PBE predicts that a (001)-oriented Mg$_{2}$MnB$_{6}$ surface in C2/m, monoclinic (18.6 Å thick layer) has a WF of 3.67 eV.

revPBE gives an As$_{S}$ center (next to 6 Ge) in a sheet of Sc$_{2}$Ge$_{2}$S$_{5}$ (with 20% arsenic) a WF of 6.49 eV.

BLYP gives a (100)-oriented MgCdZnO$_{3}$ surface in P2$_{1}$/m, monoclinic (11.0 Å thick layer) a WF of 4.60 eV.

LDA gives a (111)-oriented L12 Ni$_{3}$Fe surface in Pm-3m, cubic (4.0 Å thick layer) a WF of 5.14 eV.

PBEsol gives the (10-10) surface of AuCdSn2 in P-3m1 (3.9 Å film) a WF of 4.38 eV.

PBEsol gives the (11-20) surface of CoSe in P63/mmc (3.5 Å film) a WF of 4.50 eV.

In the lab, Y (hcp, P63/mmc) shows a work function of 3.1 eV (polycrystal). PBEsol predicts that a (10-10)-oriented hcp Y surface (15.6 Å thick layer) has a WF of 3.37 eV.

PBEsol gives a (11-20)-oriented hexagonal MoP surface (6.4 Å thick layer) a WF of 4.61 eV.

vdW-DF2 predicts that a (010)-oriented TiVO$_{4}$ surface in Cmmm, orthorhombic (9.9 Å thick layer) has a WF of 5.76 eV.

Measurements on CrSi2 (C40, P6222) find a work function of 3.9 eV. LAK predicts that a (0001)-oriented hexagonal CrSi$_{2}$ surface (4.2 Å thick layer) (remark: doubtful) has a WF of 4.44 eV.

PBEsol gives the (001) surface of NiAl5 in P2/m (6.6 Å film) a WF of 4.15 eV.

PBE predicts that a (11-20)-oriented HfZrC$_{2}$ surface in R-3m, rhombohedral (6.6 Å thick layer) has a WF of 3.21 eV.

r²SCAN gives the (100) surface of HfTiGeSi3 in C2 (8.6 Å film) a WF of 4.13 eV.

PBE gives the (10-10) surface of InSc2N3 in P-3m1 (5.6 Å film) a WF of 2.86 eV.

In experiments on Lu (hcp, P63/mmc), the work function is 3.3 eV. PBE predicts that a (11-20)-oriented hcp Lu surface (7.0 Å thick layer) has a WF of 3.02 eV.

PBE gives the (100) surface of W2Mo3 in C2/m (6.4 Å film) a WF of 4.19 eV.

PBE predicts that the (100) surface of Na3WMo2O6 in C2/m (15.2 Å film) has a WF of 3.11 eV.

rev-vdW-DF2 gives a two-dimensional crystal of VCrO$_{2}$Cl$_{2}$ in Pmm2, orthorhombic (3L) (remark: doubtful) a WF of 5.57 eV.

PBEsol gives a (001)-oriented PdNi surface in C2/m, monoclinic (17.3 Å thick layer) a WF of 5.00 eV.

LDA predicts that a two-dimensional crystal of ScSbSeTe$_{2}$ in R3m, rhombohedral (2L) (remark: doubtful) has a WF of 3.58 eV.

PBE gives the (100) surface of TiTaS2 in Imm2 (9.8 Å film) a WF of 3.80 eV.

PBE predicts that a (101)-oriented RuNi surface in P4/mmm, tetragonal (10.6 Å thick layer) has a WF of 5.09 eV.

PBE predicts that a (100)-oriented YIrCoSi$_{2}$ surface in I-4m2, tetragonal (9.9 Å thick layer) has a WF of 4.27 eV.

HSE06 predicts that a (010)-oriented Nb$_{2}$Cr$_{2}$CN surface in P2$_{1}$/m, monoclinic (9.1 Å thick layer) (remark: doubtful: this k-mesh is coarse for a metal) has a WF of 3.72 eV.

PBEsol gives a (001)-oriented MnP-type PtGe surface (9.1 Å thick layer) a WF of 4.74 eV.

vdW-DF-cx gives a (001)-oriented Ru$_{2}$Ir surface in C2/m, monoclinic (6.2 Å thick layer) a WF of 4.95 eV.

LDA predicts that a two-dimensional crystal of HfTaSe$_{4}$ in P2/m, monoclinic (2L) has a WF of 4.97 eV.

WC gives a (10-10)-oriented Na$_{2}$AgSn surface in P6$_{3}$/mmc, hexagonal (8.4 Å thick layer) a WF of 2.77 eV.

PBE predicts that a (11-20)-oriented Pt$_{2}$Si$_{3}$ surface in P6$_{3}$/mmc, hexagonal (7.9 Å thick layer) has a WF of 4.95 eV.

PBEsol predicts that a (110)-oriented HfPdBi surface in I4mm, tetragonal (7.2 Å thick layer) has a WF of 4.00 eV.

LDA predicts that a (010)-oriented CoNiGe$_{2}$ surface in Pmn2$_{1}$, orthorhombic (5.3 Å thick layer) has a WF of 4.67 eV.

PBE predicts that a (100)-oriented PbSi$_{4}$Ge$_{5}$ surface in I-4m2, tetragonal (4.1 Å thick layer) has a WF of 4.24 eV.